crystalline HfNbN2/a-ZrO2 interface, with 4.5 interfacial O atoms per nm²
functional: r2SCAN meta-GGA
remark: a learned potential made the glass
work function of the metal surface exposed by separating the interface: 6.157 eV

Pnma GeSe(001) on F-43m AlSb(110)
functional: r2SCAN+rVV10 with HSE06 band edges
VBO (GeSe relative to AlSb): -0.09 eV
CBO (GeSe relative to AlSb): -0.31 eV

4H-SiC/a-B2Hf2O7 interface
functional: r2SCAN with hybrid band edges
remark: a learned potential made the glass; this method failed a lab check: barrier for electrons
electron tunneling barrier: 1.735 eV

yttrium orthovanadate (110) [I4_1/amd] on top of scandium nitride (100) [Fm-3m]
functional: r2SCAN+rVV10
work of separation: 1.11 J m⁻²
shortest nearest-neighbour distance across the interface: 1.75 angstrom
dipole-induced potential shift at the interface: 0.51 eV